r²SCAN gives GaInMg3O6 (R3m) a density of 4.55 g/cm³, an energy above competing phases of 54 meV/atom and a cohesive energy of 4.96 eV/atom.

r²SCAN gives Zn2Ni (P-3m1) a density of 8.56 g/cm³, an energy above competing phases of 71 meV/atom, a cohesive energy of 2.68 eV/atom and a states at Fermi level of 0.35 per eV per atom.

r²SCAN gives Zr4Y2C3N3 (P2_1/m) a density of 6.40 g/cm³, an energy above competing phases of 46 meV/atom, a cohesive energy of 7.15 eV/atom and a states at Fermi level of 0.14 per eV per atom.

r²SCAN gives ScMo(PO4)3 (R-3) a density of 2.95 g/cm³, an energy above competing phases of 11 meV/atom and a cohesive energy of 5.70 eV/atom.

r²SCAN predicts that RuNbSi2 (Pbam) has a density of 7.26 g/cm³, an energy above competing phases of 20 meV/atom, a cohesive energy of 6.17 eV/atom and a states at Fermi level of 0.49 per eV per atom.

rev-vdW-DF2 predicts that MgSiSeS2 (Cmc2_1) has a density of 2.99 g/cm³ and an energy above competing phases of 24 meV/atom.

r²SCAN gives Ag3Mo2O8 (R-3m) a density of 5.57 g/cm³, an energy above competing phases of 48 meV/atom, a cohesive energy of 4.61 eV/atom and a states at Fermi level of 0.26 per eV per atom.

r²SCAN gives Sc16Ge11I (P-4) a density of 4.77 g/cm³, an energy above competing phases of 77 meV/atom, a cohesive energy of 4.75 eV/atom and a states at Fermi level of 0.60 per eV per atom.

r²SCAN predicts that Ca15PoS14 (P-3m1) has a density of 2.94 g/cm³, an energy above competing phases of 19 meV/atom and a cohesive energy of 4.88 eV/atom.

vdW-DF-cx gives β-GaSe (P6_3/mmc) a density of 5.02 g/cm³ and an energy above competing phases of -66 meV/atom. In experiments on GaSe (P63/mmc), the density is 5.03 g/cm³ (hexagonal).

r²SCAN predicts that Hg7TiMg8 (P4mm) has a density of 8.35 g/cm³, an energy above competing phases of 48 meV/atom, a cohesive energy of 1.52 eV/atom and a states at Fermi level of 0.36 per eV per atom.

HSE predicts that Sr16Ti15PoO48 (R-3) has a density of 5.34 g/cm³ and an energy above competing phases of 21 meV/atom.

r²SCAN gives Ga4GeBiAs2 (Pmm2) a density of 5.94 g/cm³, an energy above competing phases of 67 meV/atom, a cohesive energy of 3.07 eV/atom and a states at Fermi level of 0.29 per eV per atom.

r²SCAN gives corundum (Al2O3) a density of 3.99 g/cm³, an energy above competing phases of -314 meV/atom and a cohesive energy of 6.45 eV/atom. When it is measured, the density is 3.98 g/cm³ (corundum) and the cohesive energy is 3052 kJ/mol (α, 0 K, from formation enthalpies).

r²SCAN gives ZnPd12Sb3 (P4/mmm) a density of 11.20 g/cm³, an energy above competing phases of 32 meV/atom, a cohesive energy of 4.03 eV/atom and a states at Fermi level of 0.28 per eV per atom.

r²SCAN gives WMoO6 (P1) a density of 5.19 g/cm³, an energy above competing phases of 8 meV/atom and a cohesive energy of 6.01 eV/atom.